DFT results

The V_{Pt}^{×} defect (next to 3 Se and 3 Te) in TiPt2Se3Te3 (No. 156) (36-atom cell) was studied in r2SCAN+D3(BJ), where its spin polarization near the Fermi level equals 21.87 % and its cell spin magnetic moment equals 0.941 μB.
Within DFT-r2SCAN, the (0001) AuAl surface (No. 193) (9.5 Å film) is found to have a nearest-neighbor distance averaged over all atoms of 2.544 Å, a separation of the film's two opposite outermost atomic planes of 7.143 Å and a minimum atomic pair distance r_min of 2.532 Å.
The C_{i}^{×} defect in Nb4Cr4CN3 (No. 38) (24-atom cell) was studied in DFT-HSE06, where its density of states within about 0.4 eV of the Fermi energy equals 0.278 states/eV per atom.
Sc4Ru3Fe (No. 139) was studied in DFT-r2SCAN, where its E_f equals -0.45 eV atom⁻¹.